Simulation summary

Within PET-OMat-S (machine-learned potential), TaW [Cmmm, No. 65] is found to have a bulk elastic modulus of 236 GPa.
Within GGA-PBEsol, rutile NbO2 [P4_2/mnm, No. 136] is found to have a density of 5.929 g/cm³, a mean NN distance of 2.013 Å, a unit cell dimension a of 4.923 Å, a cell parameter along the c axis of 2.887 Å and a mean distance between the niobium site and the 6 closest atoms of 2.044 Å. Experiment gives NbO2 (P42/mnm) a density of 5.9 g/cm³ (rutile type) and a = 4.84 Å (rutile).